Computed values

ZnAs (Pbca, orthorhombic), for T = 300 K
functional: DFT-r2SCAN
cubic forces at classical thermal displacements percent of harmonic: 21
four phonon percent of heat carrying phonons scattering: 8
tunnelling percent of conductivity: 6

Ba<sub>2</sub>ZrTiO<sub>6</sub> (Fm-3m, cubic)
functional: DFT-r2SCAN
strongest infrared line: 121 cm-1
strongest infrared line's intensity: 14052 km/mol
total infrared intensity: 17142 km/mol
highest polar longitudinal frequency: 681 cm-1

Sr<sub>6</sub>Nb<sub>2</sub>O<sub>11</sub> (P1, triclinic)
functional: DFT-r2SCAN
remark: signs depend on the cell's orientation
piezoelectric strain coefficient (d11): -1.6 pC/N
piezoelectric strain coefficient (d12): 1.4 pC/N
piezoelectric strain coefficient (d13): 0.4 pC/N
piezoelectric strain coefficient (d14): 0.1 pC/N
piezoelectric strain coefficient (d15): -0.5 pC/N
piezoelectric strain coefficient (d16): -2.5 pC/N

CuScSeS (C2/m, monoclinic)
functional: HSE06+SOC
undoped Seebeck coefficient (900 K): 218 μV/K

Pu<sub>3</sub>Si<sub>2</sub> (P2<sub>1</sub>/c, monoclinic)
functional: DFT-r2SCAN
states at Fermi level with spin-orbit coupling: 1.34 per eV per atom

Ca<sub>2</sub>W<sub>3</sub>O<sub>8</sub> (Cm, monoclinic), holes
functional: HSE06+SOC
highest power factor over relaxation time (300 K): 11 ×10¹⁰ W/(m K² s)
highest power factor over relaxation time (600 K): 16 ×10¹⁰ W/(m K² s)
highest power factor over relaxation time (900 K): 17 ×10¹⁰ W/(m K² s)

PuRu2Si2 (I4/mmm)
functional: DFT-r2SCAN
nearest neighbours (Ru–Si): 2.37 Å
nearest neighbours (Pu–Ru): 3.19 Å

TlPt<sub>2</sub>S<sub>3</sub> (P-3m1, trigonal)
functional: HSE06+SOC
undoped Seebeck coefficient (900 K): -228 μV/K

Cu<sub>2</sub>In<sub>2</sub>O<sub>5</sub> (Pna2<sub>1</sub>, orthorhombic)
functional: DFT-r2SCAN
isochoric specific heat at 298 K: 0.410 J/(g K)

monoclinic TcO<sub>2</sub>
functional: DFT-r2SCAN
magnetic moment: 0.00 μB per atom

LaY3O6 (C2), electrons
functional: HSE06+SOC
Seebeck coefficient at 900 K (doping 1e+18 per cm³): -564 μV/K
Seebeck coefficient at 900 K (doping 1e+19 per cm³): -367 μV/K
Seebeck coefficient at 900 K (doping 1e+20 per cm³): -180 μV/K
Seebeck coefficient at 900 K (doping 1e+21 per cm³): -26 μV/K

La<sub>3</sub>CoO<sub>6</sub> (Cmc2<sub>1</sub>, orthorhombic), for T = 300 K
functional: r²SCAN+U
lattice thermal conductivity: 2.8 W/(m K)
isotopically pure lattice thermal conductivity: 2.8 W/(m K)
lattice thermal conductivity in 100 nm grains: 2.0 W/(m K)
lattice thermal diffusivity: 1.3 mm²/s
isochoric heat capacity: 2.20 MJ/(m³ K)
heat capacity weighted anharmonic linewidth percent of frequency: 2.8

EuIBr (Pnma)
functional: r²SCAN+rVV10
calculated least direct gap: 1.08 eV
calculated band gap with spin-orbit coupling: 0.79 eV

tetragonal zircon BiVO<sub>4</sub>
functional: DFT-r2SCAN
band gap's slope at 300 K (by vibrations at a fixed lattice): -0.57 meV/K
band gap's zero point shift (by vibrations at a fixed lattice): -394 meV
band gap's shift at 300 K (by vibrations at a fixed lattice): -497 meV

Mg3ReH7 (P63/mmc)
functional: DFT-r2SCAN
energy above hull: 0.0 meV/atom
cohesive energy: 2.95 eV/atom
density: 4.16 g/cm³
formation energy with spin-orbit coupling: -0.304 eV/atom

MgInGaTe4 (I-4), electrons
functional: HSE06+SOC
Seebeck coefficient at 600 K (doping 1e+18 per cm³): -592 μV/K
Seebeck coefficient at 600 K (doping 1e+19 per cm³): -397 μV/K
Seebeck coefficient at 600 K (doping 1e+20 per cm³): -219 μV/K
Seebeck coefficient at 600 K (doping 1e+21 per cm³): -96 μV/K

AgScP2S6 (P-31c)
functional: r²SCAN+rVV10
compliances at 0 K (S11 + S12): 8.10 1/TPa
compliances at 0 K (S13): -2.47 1/TPa
compliances at 0 K (S33): 35.6 1/TPa

ordered BaTe<sub>0.75</sub>Se<sub>0.25</sub> (Cmmm, orthorhombic), electrons
functional: r²SCAN+SOC
Seebeck coefficient at 300 K (doping 1e+18 per cm³): -491 μV/K
Seebeck coefficient at 300 K (doping 1e+19 per cm³): -296 μV/K
Seebeck coefficient at 300 K (doping 1e+20 per cm³): -122 μV/K
Seebeck coefficient at 300 K (doping 1e+21 per cm³): -32 μV/K

PdP<sub>2</sub>O<sub>6</sub> (Pmna, orthorhombic), electrons
functional: HSE06+SOC
remark: The electrons are so heavy that they may hop rather than move in bands, which the calculation assumes
Seebeck coefficient at 900 K (doping 1e+18 per cm³): -805 μV/K
Seebeck coefficient at 900 K (doping 1e+19 per cm³): -607 μV/K
Seebeck coefficient at 900 K (doping 1e+20 per cm³): -408 μV/K
Seebeck coefficient at 900 K (doping 1e+21 per cm³): -207 μV/K

orthorhombic LaTaO<sub>4</sub>
functional: DFT-r2SCAN
elastic constant (C11): 411 GPa
elastic constant (C12): 67.9 GPa
elastic constant (C13): 143 GPa
elastic constant (C22): 152 GPa
elastic constant (C23): 86.9 GPa
elastic constant (C33): 228 GPa

CoSO<sub>4</sub> (Pnma, orthorhombic)
functional: r²SCAN+U
rms displacement at 298 K (Co, a): 0.090 Å
rms displacement at 298 K (Co, b): 0.079 Å
rms displacement at 298 K (Co, c): 0.096 Å
rms displacement at 298 K (S, a): 0.067 Å
rms displacement at 298 K (S, b): 0.076 Å
rms displacement at 298 K (S, c): 0.070 Å

La<sub>3</sub>CuGeS<sub>7</sub> (P6<sub>3</sub>, hexagonal)
functional: DFT-r2SCAN
largest shear thickness coupling k2: 5.2 %
largest clamped film e31f: 0.75 C/m²
largest harvesting figure: 3.7 GPa

double perovskite Nd<sub>2</sub>CoMnO<sub>6</sub>
functional: r²SCAN+U
mean on site force constant (Nd): 199 N/m
mean on site force constant (Co): 208 N/m
mean on site force constant (Mn): 450 N/m
mean on site force constant (O): 177 N/m

CuZnGaSe<sub>3</sub> (Cm, monoclinic)
functional: DFT-r2SCAN
mean on site force constant (Cu): 66 N/m
mean on site force constant (Zn): 98 N/m
mean on site force constant (Ga): 149 N/m
mean on site force constant (Se): 143 N/m